Computed values

surface reaction CH3CH2OH* → CH3CH2O* + H* over Ir(111) in the presence of 3.1 adsorbed acac groups per nm², 1.61 nm² cell, acac: acetylacetonate by harmonic transition-state theory on r²SCAN+rVV10//rev-vdW-DF2 (remark: the same calculation in rev-vdW-DF2 missed its lab check on clean surfaces' barriers; the layer has a lower arrangement that the search missed; the layer rearranges into a lower form than its reference; the search may have missed a lower arrangement of the layer) => log10 k_f(200 °C) in s⁻¹ 6.7, log10 k_f(300 °C) in s⁻¹ 7.8, log10 k_f(400 °C) in s⁻¹ 8.7